{"formula": "surface-bound AlH₂(MeNC(Me)NMe) on Cu(111)", "case": "Me-amd: N,N'-dimethylacetamidinate", "xc": "rev-vdW-DF2", "remark": "some starts fell apart, so it may be short-lived", "shortest interfacial Al–Cu bond, adsorbate Al to surface Cu [angstrom]": 2.44, "shortest interfacial N–Cu bond, adsorbate N to surface Cu [angstrom]": 2.03, "shortest interfacial H–Cu bond, adsorbate H to surface Cu [angstrom]": 1.65, "longest C–N bond in the adsorbed species [angstrom]": 1.48, "intramolecular C–C bond length of the adsorbed species [angstrom]": 1.51, "Al–N bond distance in the adsorbate [angstrom]": 1.96}
{"formula": "Al(Me-amd)I2 adsorbed on Al/Cu-terminated η2-CuAl(001) (axes b < c < a)", "case": "Me-amd: N,N'-dimethylacetamidinate", "xc": "rev-vdW-DF2", "shortest interfacial Al–Cu bond, adsorbate Al to surface Cu [angstrom]": 2.37, "shortest Al(adsorbate)–Al(surface) bond length [angstrom]": 2.86, "shortest interfacial N–Al bond, adsorbate N to surface Al [angstrom]": 2.01, "shortest interfacial C–Al bond, adsorbate C to surface Al [angstrom]": 2.12, "shortest interfacial I–Al bond, adsorbate I to surface Al [angstrom]": 2.81, "Al–N bond distance in the adsorbate [angstrom]": 2.00}